## fragmentation of adsorbed Ta(CH3O)5 into Ta(CH3O)4 and CH3O adspecies on Si-terminated TaSi2(10-12)
rev-vdW-DF2 results
Ta–O distance in the transition state, breaking bond: 2.72 Å
abs(ν$_{imag}$) at the TS, rigid slab: 52 1/cm
net charge on the adsorbate at the saddle point (Bader partitioning): -1.56 e
ZPE difference between transition state and initial state: 0.00 eV

## dissociation of adsorbed Ta(CH$_3$OH)(CH$_3$O)N to adsorbed Ta(CH$_3$O)N and CH$_3$OH on N-terminated ε-TaN(10-11)
rev-vdW-DF2 results
remark: the barrier may be far too high, as the path may not begin at the reactant's lowest pose
Ta–O distance in the transition state, breaking bond: 3.32 Å
abs(ν$_{imag}$) at the TS, rigid slab: 71 1/cm
net charge on the adsorbate at the saddle point (Bader partitioning): 0.03 e
ZPE difference between transition state and initial state: -0.07 eV